Calculated properties

Within DFT (PBEsol), a K5AuP2(11-20) slab in No. 166 (film thickness 13.9 Å) is found to have an E_surf of 0.39 J/m².
Si substituting for Sn in ZrPt6Sn in P4/mmm (1 in 4) was studied in hybrid DFT (HSE06), where its density of states N(E) averaged over approximately E_F ± 0.4 eV equals 0.220 states/eV per atom.
The (10-11) surface of Li4CaSb2 in R-3m (7.9 Å film) was studied in hybrid DFT (HSE06), where its mean nearest-neighbor separation equals 2.691 angstrom, its height difference between the highest and lowest nuclei in the film equals 7.193 angstrom and its minimum distance between any two atoms equals 2.551 angstrom.
Within OFR2, a gold-on-hafnium substitution in Hf2Ge in No. 140 (1-in-16 replacement) is found to have a density of states N(E) averaged over approximately E_F ± 0.4 eV of 0.546 states/eV per atom.
La8Sb3As2S3 in No. 12 was studied in MACE-MPA-0 (machine-learned potential), where its shear sound speed (polycrystalline) equals 2.446 km s⁻¹ and its Θ_D (elastic) equals 260.0 K.
An ultrathin sheet of TaCoTe5 in No. 63 (2-layer stack) was studied in MS-B86bl, where its calculated bandgap energy equals 0.00 eV.
Co4SiGe in No. 31 was studied in DFT (r2SCAN), where its density of states N(E) averaged over approximately E_F ± 0.4 eV equals 0.711 states/eV per atom, its degree of spin polarisation around E_F equals -39.16 % and its largest on-site spin moment equals 1.154 μB.
HfTi3Pt6 in No. 38 was studied in DFT-LDA, where its density of states N(E) averaged over approximately E_F ± 0.4 eV equals 0.684 states/eV per atom.